First-principles data

We ran PBEsol on r²SCAN+rVV10 geometries on Fe substituting for Zn at the 180° domain wall on (21-30) in wurtzite ZnO (IDB* wall with one kink per 2.5 unit cells, moving by kink propagation, q = +1, wall area per defect 89 Å²) (remark: not checked against measurements; uncorrected for its images' field, which can attract the wall) and found that its migration barrier for the domain-wall step through the defect, easier direction is 0.478 eV, its domain-wall step barrier through the defect, harder direction is 0.479 eV, its maximum cumulative energy rise as the domain wall passes the defect, easier direction is 0.562 eV and its overall DW propagation barrier across the defect site (harder direction) is 0.562 eV.
When polar orthorhombic Pca2₁ ZrO2 with an O vacancy at the 180° domain wall on (010) (tetragonal motif maintained across the boundary, polar layers not offset, defect with charge 0 at (0.25, 0.25, 0.25) in the paraelectric parent cell, O site in 4-fold coordination, 54 Å² of boundary per defect, boundary motion via O ions shifting inside their own cation tetrahedra) is calculated with LDA on r²SCAN+rVV10 geometries (remark: not checked against measurements; may be far too low, as this method favours a form midway through the step), the migration barrier for the domain-wall step through the defect, easier direction is 0.104 eV, the domain-wall step barrier through the defect, harder direction is 0.104 eV and the domain-wall motion barrier without the defect, for the same wall area is 0.174 eV.
When Mn substituting for Zn at the 180° domain wall on (21-30) in wurtzite ZnO (IDB* wall with one kink per 2.5 unit cells, moving by kink propagation, q = 0, wall area per defect 89 Å²) is calculated with PBEsol on r²SCAN+rVV10 geometries (remark: not checked against measurements), the migration barrier for the domain-wall step through the defect, easier direction is 0.452 eV, the domain-wall step barrier through the defect, harder direction is 0.452 eV, the maximum cumulative energy rise as the domain wall passes the defect, easier direction is 0.499 eV, the overall DW propagation barrier across the defect site (harder direction) is 0.514 eV and the domain-wall motion barrier without the defect, for the same wall area is 0.482 eV.
We ran r²SCAN on r²SCAN+rVV10 geometries on Si substituting for Ga at the 180° domain wall on (11-20) in wurtzite GaN (armchair IDB, q = +1, 1 defect per 114 Å² of wall, rigid planar wall motion) (remark: not checked against measurements; uncorrected for its images' field, which can attract the wall) and found that its migration barrier for the domain-wall step through the defect, easier direction is 2.807 eV, its domain-wall step barrier through the defect, harder direction is 2.807 eV, its maximum cumulative energy rise as the domain wall passes the defect, easier direction is 2.807 eV and its overall DW propagation barrier across the defect site (harder direction) is 2.807 eV.
When In in place of Zn at the 180° domain wall on (21-30) in wurtzite ZnO (an IDB* with a kink every 2½ cells, whose step moves those kinks, charge +1, one defect per 89 Å² of wall) is calculated with r²SCAN+rVV10 (remark: not checked against measurements; uncorrected for its images' field, which can attract the wall), the migration barrier for the domain-wall step through the defect, easier direction is 0.236 eV, the domain-wall step barrier through the defect, harder direction is 0.237 eV, the maximum cumulative energy rise as the domain wall passes the defect, easier direction is 0.525 eV and the overall DW propagation barrier across the defect site (harder direction) is 0.530 eV.